Calculated properties

r²SCAN predicts that Ni3Pd4Cu (C2/m) has a formation energy from the elements of 0.00 eV atom⁻¹. r²SCAN gives Zr5NbPd4 (P4/mmm) a formation energy from the elements of -0.47 eV atom⁻¹. r²SCAN predicts that Ca2RhO4 (Pbam) has a formation energy from the elements of -2.27 eV atom⁻¹. r²SCAN predicts that Li5IrO4 (C2/m) has a formation energy from the elements of -1.72 eV atom⁻¹. r²SCAN predicts that ZrTa(PO4)3 (R3c) has a formation energy from the elements of -2.85 eV atom⁻¹. r²SCAN predicts that CrAsS (Pca21) has a formation energy from the elements of -0.62 eV atom⁻¹. r2SCAN+rVV10 predicts that Cs2RbH3 (P-3m1) has a formation energy from the elements of -0.28 eV atom⁻¹. r²SCAN predicts that Cu2MnAlSe4 (I-4) has a formation energy from the elements of -0.66 eV atom⁻¹. r²SCAN predicts that Mg2ScTi3S8 (R-3m) has a formation energy from the elements of -1.70 eV atom⁻¹. r²SCAN predicts that YPt5 (P6/mmm) has a formation energy from the elements of -0.74 eV atom⁻¹. r²SCAN gives Lu3Ir (Pnma) a formation energy from the elements of -0.66 eV atom⁻¹. r2SCAN+rVV10 predicts that C7H15N3O6 (P1) has a formation energy from the elements of -0.58 eV atom⁻¹.